First-principles data

* Sc₂C (P3̄m1, no. 164), -0.5% isotropic strain within the (0001) plane: DFT-PBEsol density of states within about 0.2 eV of the Fermi energy 0.891 states/eV per atom, average Fermi velocity 2.143 10⁵ m/s, strain-induced change in total energy 0.643 meV/atom, mean biaxial stress (tension positive) -1.256 GPa
* PbSnIn₈ (C2/m, no. 12), -2.4% isotropic strain within the (010) plane: optB88-vdW density of states within about 0.2 eV of the Fermi energy 0.453 states/eV per atom
* Ga₂Sc₂La (I4/mmm, no. 139): rVV10 density of states within about 0.2 eV of the Fermi energy 0.916 states/eV per atom
* rock-salt ZrC (Fm3̄m, no. 225), +1.5% isotropic strain within the (110) plane: DFT-HSE06 density of states within about 0.2 eV of the Fermi energy 0.105 states/eV per atom, strain-induced change in total energy 9.567 meV/atom, mean biaxial stress (tension positive) 7.711 GPa
* GaNi₂Mg (P4/mmm, no. 123): DFT-r2SCAN density of states within about 0.2 eV of the Fermi energy 0.550 states/eV per atom, average Fermi velocity 4.929 10⁵ m/s, intraband plasma frequency ωp (isotropic average) 6.415 eV, free-carrier plasma energy in the ab plane 6.543 eV, intraband plasma frequency ωp (E ∥ c) 6.152 eV, (ρλ)_avg over directions 7.685 10⁻¹⁶ Ω m²
* Hf₂Ge (I4/mcm, no. 140), uniaxially strained by +4.5% along [100]: DFT-r2SCAN (remark: doubtful) density of states within about 0.2 eV of the Fermi energy 0.308 states/eV per atom
* FeB-type TiSi (Pnma, no. 62): DFT-PBEsol density of states within about 0.2 eV of the Fermi energy 0.298 states/eV per atom
* Mo₃Ru₃N₄ (P4mm, no. 99), at the lattice parameters of Nb₃Mo₃N₄: DFT-HSE06 density of states within about 0.2 eV of the Fermi energy 0.396 states/eV per atom, spin polarization near the Fermi level -38.34 %, maximum spin magnetic moment on a single atom 1.232 Bohr magnetons